In-vacancy defect near the interface of pseudomorphically strained In0.5Ga0.5As on InP(001), distance into InP from interface 1: 0.8 Å, first coordination shell of 2 As and 2 P
functional: HSE06
remark: one site in one model; a metastable level; the defect moves or rebonds away from this site; this method missed its lab check
vertical trap level above E_V of In0.5Ga0.5As, charge state +3 → +2: 0.70 eV
energy gained by relaxing the defect in charge state +2 from the geometry of charge state +3: 0.49 eV
mass-weighted structural difference between the equilibrium geometries in charge states +3 and +2: 10.2 amu^½ Å